a free-standing (101) film of 6 cation layers cut from tetragonal (P42/nmc) HfO2, indexed on a 3.6 × 3.6 × 5.2 Å cell, with 2 H2O taken up on each face per 45 Å² cell; r2SCAN+rVV10 (remark: not checked against measurements; sensitive to the arrangement of H); d_1,2 (cation layers numbered from the higher-E_vac surface) 2.959 Å; d_2,3 (cation layers numbered from the higher-E_vac surface) 2.945 Å; d_3,4 (cation layers numbered from the higher-E_vac surface) 2.940 Å; d_4,5 (cation layers numbered from the higher-E_vac surface) 2.942 Å; d_5,6 (cation layers numbered from the higher-E_vac surface) 2.956 Å
a free-standing (001) film of 6 cation layers cut from tetragonal (P42/nmc) ZrO2, indexed on a 3.6 × 3.6 × 5.2 Å cell, with 2 × (O replaced by 2 F) on each face per 26 Å² cell; r2SCAN+rVV10 (remark: not checked against measurements; it may have no barrier to the lower form; only metastable); d_1,2 (cation layers numbered from the higher-E_vac surface) 2.789 Å; d_2,3 (cation layers numbered from the higher-E_vac surface) 2.552 Å; d_3,4 (cation layers numbered from the higher-E_vac surface) 2.558 Å; d_4,5 (cation layers numbered from the higher-E_vac surface) 2.558 Å; d_5,6 (cation layers numbered from the higher-E_vac surface) 2.788 Å
a free-standing (100) film of 2 cation layers cut from monoclinic (P21/c) Hf0.5Zr0.5O2, Hf and Zr in alternate planes, bare; r2SCAN+rVV10 (remark: not checked against measurements); vertical distance from cation layer 1 to cation layer 2, counted from the surface and averaged over the upper and lower faces 2.104 Å